First-principles data

Within ωB97M-V//ωB97X-D3(BJ), the ion-pair process e⁻ + OAc → [CO₂]⁻ + [CH₃]⁺ + e⁻ (gas phase) (parent molecule: the neutral radical of the acetato ligand) (remark: not checked against measurements) is found to have a reaction threshold energy from thermochemistry at 0 K of 9.64 eV.

Within B2GP-PLYP-D3(BJ)//ωB97X-D3(BJ), the gas-phase dissociative electron attachment e⁻ + RhCp(CO)(NCMe) → RhCp(NCMe)⁻ + CO (NCMe: acetonitrile) (remark: not checked against measurements) is found to have a reaction threshold energy from thermochemistry at 0 K of 2.33 eV.

Within r2SCAN-D4//ωB97X-D3(BJ), the gas-phase ion-pair formation e⁻ + Cu(acac)(NH3) → Cu(NH3)⁺ + acac⁻ + e⁻ (acac: acetylacetonato) (remark: not checked against measurements) is found to have a reaction threshold energy from thermochemistry at 0 K of 7.44 eV.

Within r2SCAN-D4//ωB97X-D3(BJ), dissociative ionization of gaseous Pt(CO)₃(NH₃) to Pt(CO)₃⁺ + NH₃ + 2e⁻ by electron impact (remark: not checked against measurements) is found to have a reaction threshold energy from thermochemistry at 0 K of 9.03 eV.

Within PBE0-D3(BJ)//ωB97X-D3(BJ), gas-phase negative ion formation via e⁻ + TaOI → TaI⁻ + O (remark: not checked against measurements; a ground state's spin is unsure) is found to have a reaction threshold energy from thermochemistry at 0 K of 6.55 eV.

Within ωB97M-V//ωB97X-D3(BJ), the gas-phase ion-pair formation e⁻ + TiCl4(OMe2) → TiCl4⁻ + Me2O⁺ + e⁻ (remark: not checked against measurements) is found to have a reaction threshold energy from thermochemistry at 0 K of 7.04 eV.

Within ωB97M-V//ωB97X-D3(BJ), gas-phase negative ion formation via e⁻ + OsOCl₂ → OsOCl⁻ + Cl (remark: not checked against measurements; spin-contaminated) is found to have a reaction threshold energy from thermochemistry at 0 K of 1.43 eV.

Within ωB97M-V//ωB97X-D3(BJ), the gas-phase dissociative ionization e⁻ + Si(SiCl3) → Si + SiCl3⁺ + 2 e⁻ (remark: not checked against measurements) is found to have a reaction threshold energy from thermochemistry at 0 K of 10.56 eV.

gas-phase negative ion formation via e⁻ + TeOCl₂ → TeCl₂⁻ + O was studied in PBE0-D3(BJ)//ωB97X-D3(BJ) (remark: not checked against measurements), where its reaction threshold energy from thermochemistry at 0 K equals 0.91 eV.

the gas-phase dissociative ionization e⁻ + SiMeBr3 → SiMeBr2 + Br⁺ + 2 e⁻ was studied in r2SCAN-D4//ωB97X-D3(BJ) (remark: not checked against measurements), where its reaction threshold energy from thermochemistry at 0 K equals 15.67 eV.

gas-phase dissociative attachment (e + ZnCl₂(NH₃) → NH₃ + ZnCl₂⁻) was studied in r2SCAN-D4//ωB97X-D3(BJ) (remark: not checked against measurements), where its reaction threshold energy from thermochemistry at 0 K equals -0.32 eV.

the gas-phase reaction e + SnFI₃ → SnFI₂ + I⁺ + 2e was studied in B2GP-PLYP-D3(BJ)//ωB97X-D3(BJ) (remark: not checked against measurements), where its reaction threshold energy from thermochemistry at 0 K equals 12.61 eV.

the gas-phase ion-pair formation e⁻ + OsO3F2 → OsO3F⁺ + F⁻ + e⁻ was studied in r2SCAN-D4//ωB97X-D3(BJ) (remark: not checked against measurements), where its reaction threshold energy from thermochemistry at 0 K equals 9.41 eV.

dissociative ionization of gas-phase POCl₃ by electron impact to give PCl₃⁺ + O + 2e⁻ was studied in B2GP-PLYP-D3(BJ)//ωB97X-D3(BJ) (remark: not checked against measurements), where its reaction threshold energy from thermochemistry at 0 K equals 14.88 eV.

the gas-phase dissociative electron attachment e⁻ + CF3Cl → CF2Cl⁻ + F was studied in CCSD(T)//ωB97X-D3(BJ) (remark: not checked against measurements), where its reaction threshold energy from thermochemistry at 0 K equals 3.21 eV.

the gas-phase dissociative ionization e⁻ + H3PO3 → HOPHO2 + H⁺ + 2 e⁻ (parent molecule: phosphonic acid) was studied in PBE0-D3(BJ)//ωB97X-D3(BJ) (remark: not checked against measurements), where its reaction threshold energy from thermochemistry at 0 K equals 18.28 eV.

Within B2GP-PLYP-D3(BJ)//ωB97X-D3(BJ), the gas-phase reaction e + SnF₄(AsH₃) → SnF₃(AsH₃) + F⁺ + 2e (remark: not checked against measurements) is found to have a reaction threshold energy from thermochemistry at 0 K of 21.99 eV.

Within B2GP-PLYP-D3(BJ)//ωB97X-D3(BJ), the gas-phase dissociative electron attachment e⁻ + RuCpMe(CO)2 → RuCp(CO)2⁻ + CH3 (remark: not checked against measurements) is found to have a reaction threshold energy from thermochemistry at 0 K of 0.27 eV.

Within B2GP-PLYP-D3(BJ)//ωB97X-D3(BJ), the gas-phase dissociative ionization e⁻ + Ni(CO)3(NCMe) → Ni(CO)2(NCMe)⁺ + CO + 2 e⁻ (NCMe: acetonitrile) (remark: not checked against measurements; the double hybrid and the other functionals disagree) is found to have a reaction threshold energy from thermochemistry at 0 K of 9.70 eV.

Within ωB97M-V//ωB97X-D3(BJ), dissociative electron attachment to gas-phase Rh(O₂CH)₃ forming O₂CH⁻ and Rh(O₂CH)₂ (remark: not checked against measurements) is found to have a reaction threshold energy from thermochemistry at 0 K of -0.55 eV.

Within CCSD(T)//ωB97X-D3(BJ), the gas-phase reaction e + SiH₂BrI → SiH₂I + Br⁺ + 2e (remark: not checked against measurements) is found to have a reaction threshold energy from thermochemistry at 0 K of 15.50 eV.

the gas-phase dissociative ionization e⁻ + Mo(O)Me → MoO + CH3⁺ + 2 e⁻ was studied in r2SCAN-D4//ωB97X-D3(BJ) (remark: not checked against measurements), where its reaction threshold energy from thermochemistry at 0 K equals 12.85 eV.

Within PBE0-D3(BJ)//ωB97X-D3(BJ), the gas-phase dissociative electron attachment e⁻ + Ir(acac)(chd) → Ir(acac)⁻ + chd (acac: acetylacetonato, chd: 1,3-cyclohexadiene) (remark: not checked against measurements; a ground state's spin is unsure) is found to have a reaction threshold energy from thermochemistry at 0 K of 3.70 eV.

the gas-phase dissociative ionization e⁻ + InMe3(PH3) → InMe3 + PH3⁺ + 2 e⁻ was studied in B2GP-PLYP-D3(BJ)//ωB97X-D3(BJ) (remark: not checked against measurements), where its reaction threshold energy from thermochemistry at 0 K equals 10.04 eV.